At the mBJ level, cotunnite lead(II) fluoride shows a calculated E_gap of 5.80 eV. Experimentally, PbF2 (cubic, Fm-3m) has a band gap of 5.0 eV.
At the SCAN level, hexagonal Ti3Co3GeSi2 in P-62m, no. 189 (ε_[1-100] = +2%, uniaxial) (remark: doubtful) shows a cell volume per atom of 13.0 Å³ per atom.